First-principles data

hybrid DFT (HSE06) gives Ga2SrZn(001) surface [Cmcm] (thickness t = 13.4 Å) a density of states N(E) averaged over approximately E_F ± 0.2 eV of 0.361 states/eV per atom.
DFT (r2SCAN) predicts that GeS3Sc4(100) surface [I4/mmm] (thickness t = 7.8 Å) has an E_vac − E_F of 3.2 eV.
OFR2 gives Nb5O8Sr [P4/m] a density of states N(E) averaged over approximately E_F ± 0.4 eV of 0.189 states/eV per atom.
PET-OMat-S (machine-learned potential) gives Co4FeGa5 [P4/mmm] a G_H of 68.16 GPa, a VRH Young's modulus of 180.7 GPa, a c11 of 219.9 GPa, a c12 of 154.7 GPa, a c13 of 144.0 GPa and a c33 of 231.7 GPa.
hybrid DFT (HSE06) gives PtTa(110) surface [P4/nmm] (thickness t = 14.2 Å) an E_vac − E_F of 4.8 eV.
DFT (PBEsol) predicts that the (010) surface of Sr3Cu2Ge3 [Cmcm] (11.4 Å film) has a calculated bandgap energy of 0.0 eV.
DFT (PBEsol) gives F4Ir(100) surface [Fdd2] (thickness t = 14.0 Å) (remark: doubtful) a highest spin magnetic moment among all atomic sites of 1.324 μB.
DFT (r2SCAN) gives AgInSn [F-43m] a formation enthalpy of 0.0 eV per atom.
PET-OMat-S (machine-learned potential) gives TiV2Ir [F-43m] (remark: without LO-TO splitting) a highest-frequency Γ mode without LO–TO splitting of 280 cm⁻¹.
DFT (r2SCAN) predicts that B4HfNb2 [Immm] (remark: doubtful: two programs disagree under PBEsol) has an Im(ñ) at 589 nm of 3.113.
hybrid DFT (HSE06) gives CaNiRuSi2 [I-4m2] (remark: doubtful: it includes the strain energy of another functional's geometry) a formation enthalpy of -0.7 eV per atom.
DFT (r2SCAN) predicts that lead on the aluminum site (PbAl) in Al3AuCa3Ge2 [P31m] (1/9 substitution) has an a-axis lattice constant of 7.053 angstrom, a lattice parameter c of 4.410 angstrom, a ⟨d_NN⟩ (dopant site, 12-fold coordination) of 3.164 angstrom and a lattice volume change on a per-atom basis of 3.176 %.
hybrid DFT (HSE06) gives aluminum on the indium site (AlIn) in AgInSe2 [R-3m] (1/7 substitution) a calculated max. energy gap near E_F of 0.361 eV and a calculated energy of the lowest unoccupied state relative to the highest occupied state of 0.361 eV. In the lab, undoped AgInSe2 (chalcopyrite, I-42d) shows a band gap of 1.24 eV (direct).
DFT (PBEsol) predicts that the (10-11) surface of MnNiSe3 [R-3] (10.1 Å film) has a magnetic moment of 0.5 μB/atom.
DFT (PBEsol) predicts that FeLaRuSi2(100) surface [I-4m2] (thickness t = 8.2 Å) has an average nearest-neighbor distance of 2.449 angstrom, a slab thickness between the outermost nuclei of 6.271 angstrom and a separation of the closest pair of atoms of 2.290 angstrom.
MS-B86bl gives Pd5Zn(10-10) surface [P-62m] (thickness t = 16.3 Å) a density of states N(E) averaged over approximately E_F ± 0.2 eV of 1.557 states/eV per atom.
OFR2 predicts that C substituting for N (next to 3 Ta and 3 V) in TaNbV2N4 [P-6m2] (1 in 16) (remark: doubtful: it includes the strain energy of another functional's geometry) has a ΔE_sub of 1.5 eV.
DFT (PBEsol) predicts that N6ScZr5(010) surface [C2/m] (thickness t = 14.5 Å) has a specific surface energy of 3.0 J/m^2.
GW (G₀W₀@r²SCAN) predicts that Br4K2Sn(100) surface [C2/m] (thickness t = 12.4 Å) has a calculated direct band gap of 5.281 eV.
DFT (r2SCAN) gives ordered Zn0.75Hg0.25Se0.5Te0.5 [Cm] a Hg–neighbour distance averaged over the 4 closest atoms of 2.741 angstrom and a Zn–neighbour distance averaged over the 4 closest atoms of 2.562 angstrom.
WC predicts that CuMgZr4 [P4/mmm] has a density of states N(E) averaged over approximately E_F ± 0.4 eV of 0.871 states/eV per atom.
hybrid DFT (HSE06) gives a neutral Mg vacancy (site 2 of 4) in Mg3Pd [P63cm] (24-atom cell) a density of states N(E) averaged over approximately E_F ± 0.4 eV of 0.377 states/eV per atom.
hybrid DFT (HSE06) gives MoN6Nb2Zr3 [P-6m2] a density of states N(E) averaged over approximately E_F ± 0.4 eV of 0.332 states/eV per atom.
DFT (PBEsol) predicts that NaZnAsO4 [I-4] has a G_H of 15.24 GPa, a VRH Young's modulus of 39.53 GPa, a c11 of 70.19 GPa, a c12 of 30.59 GPa and a c13 of 30.36 GPa.
DFT (r2SCAN) predicts that Al4HfTi2 [I4/mmm] has a density of states N(E) averaged over approximately E_F ± 0.4 eV of 0.666 states/eV per atom.
DFT (r2SCAN) gives barium on the potassium site (BaK) in BrF2KPb [C2/c] (1/6 substitution) an a-axis lattice constant of 5.963 angstrom, a unit-cell edge length b of 13.48 angstrom, a lattice parameter c of 5.799 angstrom, a ⟨d_NN⟩ (dopant site, 4-fold coordination) of 2.610 angstrom and a lattice volume change on a per-atom basis of 2.814 %.
hybrid DFT (HSE06) predicts that the neutral aluminum vacancy (VAl) in AlPt5 [P4/mmm] (54-atom supercell) has a density of states N(E) averaged over approximately E_F ± 0.4 eV of 0.762 states/eV per atom.
DFT (PBEsol) gives Sc4BiSe3 [I4/mmm] a formation enthalpy of -1.4 eV per atom.
PET-MAD-S 1.6 (machine-learned potential) predicts that F6GaNb(001) surface [Fm-3m] (thickness t = 13.4 Å) has a specific surface energy of 0.0 J/m^2.
HISS predicts that the (100) surface of YTi2Al4 [I4/mmm] (10.3 Å film) (remark: doubtful: it includes the strain energy of another functional's geometry) has a specific surface energy of 1.9 J/m^2.
MS-B86bl predicts that tantalum on the scandium site (TaSc) in In3MgRhSc [Pmma] (1/4 substitution) (remark: doubtful: it includes the strain energy of another functional's geometry) has a ΔE_sub of 3.1 eV.
hybrid DFT (HSE06) gives Au4RhY5(110) surface [P4/mmm] (thickness t = 10.0 Å) a calculated bandgap energy of 0.0 eV.